Relaxed structures from a DFT study of the aqueous cleavage of the Si-Si bond of Si(SiH3)3-SiH3 (a cluster model of silicon) by OH⁻ with N(CH3)4⁺; 3 further explicit waters, its parts already together

They can include metastable forms and fragments. Learned potentials proposed many of the starting structures.

The reactants' complex (4 C, 31 H, 1 N, 4 O and 5 Si atoms, singlet), relaxed in B3LYP-D4 in a continuum of water:
45
pbc="F F F"
Si -1.141 2.922 0.719
Si -1.541 2.418 -1.535
Si -2.45 4.33 -2.546
Si -3.094 0.67 -1.749
Si 0.433 1.842 -2.662
O 3.827 -0.657 0.116
C -0.361 -3.357 1.642
N -0.464 -1.867 1.515
C 0.279 -1.217 2.644
C -1.906 -1.462 1.569
C 0.131 -1.434 0.21
O 2.994 -1.704 -2.123
O 3.68 -2.714 1.714
O 2.41 1.448 0.742
H -2.414 3.327 1.372
H -0.591 1.754 1.453
H -0.176 4.048 0.827
H -2.706 4.08 -3.99
H -1.519 5.483 -2.426
H -3.737 4.699 -1.899
H -3.723 0.72 -3.097
H -4.167 0.795 -0.727
H -2.438 -0.651 -1.588
H 1.488 2.865 -2.443
H 0.164 1.748 -4.122
H 0.937 0.525 -2.196
H 2.319 -1.096 -2.456
H 0.698 -3.638 1.598
H -0.911 -3.815 0.811
H -0.797 -3.657 2.602
H -0.162 -1.553 3.59
H 1.332 -1.514 2.583
H 0.182 -0.13 2.542
H -2.436 -1.946 0.741
H -1.965 -0.372 1.473
H -2.322 -1.784 2.531
H -0.418 -1.922 -0.603
H 1.186 -1.727 0.193
H 0.038 -0.346 0.13
H 3.326 -1.274 -1.261
H 4.754 -0.393 0.026
H 3.739 -1.912 1.089
H 2.964 -3.257 1.354
H 2.958 0.625 0.504
H 1.598 1.101 1.136

The products' complex (4 C, 31 H, 1 N, 4 O and 5 Si atoms, singlet), relaxed in B3LYP-D4 in a continuum of water:
45
pbc="F F F"
Si 2.596 -0.44 -2.377
Si 1.326 -1.494 -0.69
Si 2.734 -1.497 1.212
Si 1.181 -3.775 -1.297
Si -1.98 -2.348 -3.547
O -2.21 -1.486 0.848
C 0.097 0.924 2.699
N -0.077 2.229 1.982
C 0.923 2.324 0.867
C 0.134 3.36 2.942
C -1.464 2.304 1.418
O -0.099 -0.779 -0.465
O -3.581 0.226 -0.926
O -1.106 1.039 -2.016
H 1.936 -0.5 -3.712
H 3.941 -1.07 -2.521
H 2.817 1.003 -2.067
H 3.955 -2.315 0.953
H 2.061 -2.075 2.41
H 3.196 -0.132 1.594
H 0.564 -3.985 -2.638
H 0.366 -4.557 -0.322
H 2.534 -4.401 -1.341
H -1.946 -3.565 -4.396
H -0.725 -1.586 -3.733
H -2.129 -2.744 -2.128
H -2.137 -1.092 1.729
H -0.65 0.866 3.499
H -0.05 0.113 1.977
H 1.109 0.889 3.117
H 1.929 2.274 1.299
H 0.774 3.279 0.348
H 0.758 1.483 0.186
H 1.152 3.291 3.343
H -0.602 3.273 3.75
H -0.001 4.305 2.402
H -1.574 3.259 0.89
H -2.179 2.24 2.246
H -1.605 1.468 0.726
H -0.662 0.346 -1.425
H -3.135 -1.508 -3.952
H -1.342 -1.246 0.381
H -3.202 -0.387 -0.257
H -2.782 0.592 -1.367
H -0.844 1.892 -1.64

An intermediate (4 C, 31 H, 1 N, 4 O and 5 Si atoms, singlet), relaxed in B3LYP-D4 in a continuum of water:
45
pbc="F F F"
Si -2.971 1.12 2.028
Si -2.039 -0.77 1.021
Si -4.607 -1.779 1.555
Si -1.439 -2.556 2.398
Si -2.699 -1.25 -1.167
O -0.355 -0.171 0.728
C 2.294 3.095 -2.497
N 2.228 1.671 -2.035
C 3.332 0.885 -2.677
C 0.906 1.08 -2.426
C 2.385 1.621 -0.544
O 3.195 -1.372 1.754
O 1.284 0.424 2.812
O 1.406 -1.965 -0.346
H -3.225 0.877 3.477
H -4.273 1.499 1.408
H -2.099 2.333 1.956
H -5.722 -1.342 0.628
H -4.79 -3.283 1.538
H -5.203 -1.432 2.904
H -1.785 -3.852 1.752
H 0.016 -2.626 2.733
H -2.171 -2.495 3.695
H -3.107 -2.677 -1.314
H -1.632 -1.011 -2.188
H -3.861 -0.413 -1.577
H -0.309 0.623 0.172
H 3.266 3.511 -2.206
H 1.481 3.654 -2.019
H 2.181 3.113 -3.587
H 3.206 0.932 -3.765
H 4.291 1.328 -2.384
H 3.267 -0.152 -2.328
H 0.878 0.037 -2.093
H 0.111 1.656 -1.938
H 0.808 1.139 -3.516
H 3.349 2.072 -0.281
H 2.352 0.575 -0.224
H 1.561 2.184 -0.09
H 2.601 -0.737 2.213
H 2.65 -1.67 0.994
H 0.638 0.218 2.087
H 0.874 0.073 3.617
H 0.733 -1.329 0.007
H 0.99 -2.837 -0.272

An intermediate (4 C, 31 H, 1 N, 4 O and 5 Si atoms, singlet), relaxed in B3LYP-D4 in a continuum of water:
45
pbc="F F F"
Si -2.821 1.338 0.41
Si -0.932 1.022 1.781
Si -0.976 2.699 3.433
Si -1.113 -1.056 2.864
Si 0.052 2.663 -1.807
O 0.494 1.075 0.903
C 1.359 -1.229 -2.533
N 0.002 -1.866 -2.53
C -0.953 -1.01 -3.306
C -0.481 -1.997 -1.118
C 0.083 -3.223 -3.161
O 2.97 -0.221 3.648
O 2.727 2.085 2.171
O 2.142 -1.218 1.103
H -2.842 0.416 -0.754
H -2.945 2.735 -0.081
H -4.023 1.049 1.244
H -0.808 4.048 2.826
H -2.282 2.668 4.147
H 0.106 2.508 4.436
H -2.383 -1.072 3.641
H -1.137 -2.19 1.904
H 0.011 -1.266 3.815
H -1.192 2.4 -2.64
H 1.079 2.619 -2.93
H -0.081 4.175 -1.69
H 0.4 1.576 -0.02
H 1.702 -1.144 -3.571
H 2.042 -1.861 -1.953
H 1.277 -0.236 -2.074
H -1.01 -0.027 -2.824
H -0.58 -0.912 -4.332
H -1.937 -1.494 -3.3
H 0.212 -2.645 -0.57
H -0.499 -0.999 -0.67
H -1.487 -2.43 -1.13
H 0.43 -3.107 -4.194
H -0.915 -3.676 -3.141
H 0.791 -3.832 -2.586
H 2.172 -0.318 4.191
H 2.889 0.675 3.239
H 2.49 2.926 2.59
H 1.92 1.802 1.679
H 1.562 -0.456 0.897
H 2.483 -1 1.996
